When ordered Ga<sub>0.125</sub>Al<sub>0.875</sub> [P4/mmm, no. 123] is calculated with optB86b-vdW (remark: doubtful), the near-Fermi-level density of states (DOS, window half-width ≈ 0.2 eV) is 0.374 states/eV per atom.